{"formula": "C21H13BF2N2S", "sg": "#2", "xc": "r2SCAN+rVV10", "conduction-band effective mass [m₀]": 4.40}
{"formula": "Tl2CaPbO6", "sg": "R3", "xc": "DFT-r2SCAN", "conduction-band effective mass [m₀]": 0.21}
{"formula": "MnRb2Br3Cl", "sg": "#40", "xc": "r2SCAN+U+rVV10", "conduction-band effective mass [m₀]": 0.39}
{"formula": "K2PbMnCl6", "sg": "C2/m", "xc": "r2SCAN+U+rVV10", "conduction-band effective mass [m₀]": 1.20}
{"formula": "lithium rhodium fluoride (LiRhF5)", "sg": "#15", "xc": "DFT-r2SCAN", "conduction-band effective mass [m₀]": 17.00}
{"formula": "Zn3InAlSe6", "sg": "R3", "xc": "r2SCAN+rVV10", "conduction-band effective mass [m₀]": 0.19}
{"formula": "francium mercury selenide (Fr2HgSe)", "sg": "#225", "xc": "r2SCAN+rVV10", "conduction-band effective mass [m₀]": 0.30}
{"formula": "NaRbSeO4", "sg": "#173", "xc": "DFT-r2SCAN", "conduction-band effective mass [m₀]": 0.56}
{"formula": "C7H8S", "sg": "#14", "xc": "r2SCAN+rVV10", "conduction-band effective mass [m₀]": 3.00}
{"formula": "AlInTeO6", "sg": "#163", "xc": "DFT-r2SCAN", "conduction-band effective mass [m₀]": 0.31}
{"formula": "cesium lithium thallium chloride (CsLi2TlCl6)", "sg": "#8", "xc": "r2SCAN+rVV10", "conduction-band effective mass [m₀]": 0.70}
{"formula": "double perovskite ReCoBa2O6", "xc": "r2SCAN+U", "conduction-band effective mass [m₀]": 1.10}
{"formula": "CsK2TiBr6", "sg": "P1", "xc": "r2SCAN+U+rVV10", "conduction-band effective mass [m₀]": 31.00}
{"formula": "P4ON6", "sg": "#7", "xc": "DFT-r2SCAN", "conduction-band effective mass [m₀]": 0.97}
{"formula": "Ba2V3F10", "sg": "C2/m", "xc": "r2SCAN+U", "conduction-band effective mass [m₀]": 0.55}
{"formula": "radium lanthanum tantalum oxide (Ra2LaTaO6)", "sg": "#12", "xc": "DFT-r2SCAN", "conduction-band effective mass [m₀]": 0.72}
{"formula": "calcium palladium scandium oxide (CaPdScO4)", "sg": "#15", "xc": "DFT-r2SCAN", "conduction-band effective mass [m₀]": 1.40}
{"formula": "potassium lead oxide (K2PbO3)", "sg": "#62", "xc": "DFT-r2SCAN", "conduction-band effective mass [m₀]": 0.53}
{"formula": "VCs3O3Se", "sg": "#11", "xc": "r2SCAN+rVV10", "conduction-band effective mass [m₀]": 3.90}
{"formula": "Rb2BiPuO6", "sg": "Fm-3m", "xc": "DFT-r2SCAN", "conduction-band effective mass [m₀]": 10.00}
{"formula": "sodium gold oxide (Na5AuO4)", "sg": "#12", "xc": "DFT-r2SCAN", "conduction-band effective mass [m₀]": 1.20}
{"formula": "lithium titanium vanadium oxide (Li2TiV2O6)", "sg": "#2", "xc": "r2SCAN+U", "conduction-band effective mass [m₀]": 3.00}
{"formula": "CaLi2At4", "sg": "#12", "xc": "r2SCAN+rVV10", "conduction-band effective mass [m₀]": 0.38}
{"formula": "lithium lead uranium oxide (Li2PbUO6)", "sg": "#146", "xc": "DFT-r2SCAN", "conduction-band effective mass [m₀]": 1.50}